r²SCAN run on Nd2Hg7 (space group P-3m1) (remark: 4f moments left out) finished: net magnetization = 0.00 Bohr magnetons per atom
r2SCAN+U run on Sr7Cu16NbO24 (space group P1) (remark: the magnetic order is undecided) finished: net magnetization = 0.06 Bohr magnetons per atom
r²SCAN run on Ba2HoBiO6 (space group Fm-3m) (remark: 4f moments left out) finished: net magnetization = 0.00 Bohr magnetons per atom
r²SCAN run on wurtzite MgSe (space group P63mc) finished: net magnetization = 0.00 Bohr magnetons per atom
r²SCAN run on BaCdTl3 (space group I4mm) finished: net magnetization = 0.00 Bohr magnetons per atom
optB86b-vdW run on 1T-TaS2 (space group P-3m1) finished: net magnetization = 0.00 Bohr magnetons per atom
r2SCAN+rVV10 run on PbPt2Te3 (space group P-3m1) finished: net magnetization = 0.00 Bohr magnetons per atom
r²SCAN run on La4Mg3In (space group R-3m) finished: net magnetization = 0.00 Bohr magnetons per atom
r²SCAN run on La3Sn (space group Pm-3m) (remark: the magnetic order is undecided) finished: net magnetization = 0.20 Bohr magnetons per atom
r2SCAN+rVV10 run on Rb2TeCl4 (space group P4/mmm) finished: net magnetization = 0.00 Bohr magnetons per atom
r2SCAN+rVV10 run on Ra3Sb4 (space group Fdd2) finished: net magnetization = 0.00 Bohr magnetons per atom
r²SCAN run on GeAs4Te7 (space group P-3m1) finished: net magnetization = 0.00 Bohr magnetons per atom
r2SCAN+U run on Ba2La4CuPtO10 (space group Cmmm) (remark: the magnetic order is undecided) finished: net magnetization = 0.06 Bohr magnetons per atom
r²SCAN run on YPt5 (space group P6/mmm) finished: net magnetization = 0.00 Bohr magnetons per atom
r2SCAN+U run on Mn7V5O16 (space group P-1) (remark: the magnetic order is undecided) finished: net magnetization = 0.25 Bohr magnetons per atom
r²SCAN run on CdAsP (space group P43212) finished: net magnetization = 0.00 Bohr magnetons per atom